DFT results

r2SCAN meta-GGA predicts that a substitutional bismuth impurity at the aluminum site in hexagonal titanium aluminum carbide (Ti2AlC) (space group P63/mmc) has a Bader charge on Bi of -1.21 e, a Bi site moment, m(Bi) of 0 μB, a relaxation volume of 6.1 Å3, a shortest bismuth-titanium distance of 2.91 Å and a shortest bismuth-aluminum distance of 3.21 Å.